Calculated properties

| Compound | Symmetry | System | Functional | Result |
|---|---|---|---|---|
| alpha-PbO2-type GeO2 | Pbcn | (001) surface, 7.3 Å film | GGA-PBE | IP 7.34 eV |
| InSc2YN4 | I4/mmm | (100) face, 9.3 Å thick | RPBE | E_vac − E_CBM 2.28 eV |